Computed values

α-cristobalite SiO2(101) with 4.9 single silanols per nm², loss peak (mostly the O-H stretch of hydrogen-bonded OH bonded to Si) in the infrared difference spectrum (after less before, reacting groups only, field normal to the surface, 20 cm-1 line width) of the step O-Ru(C5H5)* + HCOOH → O-Ru(O2CH)* + CpH (earlier: RuCp2 binds at O-H and loses Cp as CpH), 1.6 nm² cell / r2SCAN+rVV10 (remark: not checked against measurements; the product may have lower forms) / integrated IR intensity of a single line as high as the loss peak, per cell 19 km/mol
β-Si3N4(0001) with 6.0 NH2 and 6.0 NH per nm², loss peak (mostly the antisymmetric N-H stretch of weakly hydrogen-bonded NH2 bonded to Si) in the infrared difference spectrum (after less before, reacting groups only, field normal to the surface, 20 cm-1 line width) of the step N-H* + SiCl4 → N-SiCl3* + HCl, 1.5 nm² cell / r2SCAN+rVV10 (remark: not checked against measurements; the product may have lower forms) / integrated IR intensity of a single line as high as the loss peak, per cell 3.7 km/mol